T2-MgAl$_{2}$C$_{2}$ (space group P$\bar{3}$m1, No. 164), +2.4% biaxial strain in the (0001) plane
functional: PBE
electron effective mass: 0.37 m₀

ordered Sn$_{0.75}$Ge$_{0.25}$Se (space group Pm, No. 6), -0.5% biaxial strain in the (001) plane
functional: rev-vdW-DF2
remark: doubtful
electron effective mass: 0.19 m₀

ordered Cd$_{0.75}$Zn$_{0.25}$Se$_{0.5}$Te$_{0.5}$ (space group Cm, No. 8), -1% uniaxial strain along [001]
functional: PBE
electron effective mass: 0.05 m₀

Mg₃SSeTe (space group Imm2, No. 44)
functional: LAK
electron effective mass: 0.29 m₀

Ag2SeBr6 (space group Fm-3m)
functional: PBE+D3(BJ)
electron effective mass: 0.25 m₀

rhombohedral SbI$_{3}$
functional: PBEsol+D3(BJ)
remark: doubtful
electron effective mass: 0.53 m₀

ordered Hf$_{0.4}$Zr$_{0.6}$O$_{2}$ (space group R$\bar{3}$m, No. 166), at 2 GPa
functional: PBEsol
electron effective mass: 0.84 m₀

B$_{2}$NP (space group P$\bar{6}$m2, No. 187)
functional: PBE+D3
electron effective mass: 0.10 m₀